Calculated properties

Within SevenNet-0 (machine-learned potential), GaInSe$_3$ (space group #161) is found to have a volume of 26 Å³/atom.